DFT results

Ni5Cu6 (C2/m, monoclinic) / r²SCAN / mean Bader basin volume (Ni) 11.0 Å³ / mean Bader basin volume (Cu) 10.9 Å³